| crystal | space group | functional | bulk elastic modulus [GPa] |
|---|---|---|---|
| tetragonal ordered CdSe0.5Te0.5 | P-4m2 | Stillinger-Weber (force field) | 47 |